{"compound": "clean TiN(100) surface after uptake of 1.4 O atoms/nm²", "system": "0.71 nm² cell", "method": "r²SCAN+rVV10", "remark": "a rebuilt layer, which a real surface needn't reach; from a provisional projection", "ICOHP(O-Ti), mean for added O bonded to 1 Ti [eV]": -10.84, "⟨ICOBI⟩(O–Ti), added O, CN_Ti = 1": 2.04}